DFT results

AlHMe2 adsorbed on fluorinated monoclinic HfO2(-111), with 18.3 F per nm², coverage 0.76 per nm², intact; HSE06-D3//r²SCAN+rVV10 (remark: not checked against measurements; counts from the monomer, though the vapour can be largely dimers; the surface is metastable, as it has a lower form; at best metastable, as a reacted form is lower in r2SCAN+rVV10; a bond of the surface opens); E_slab+ads − E_slab − E_ads,free -1.88 eV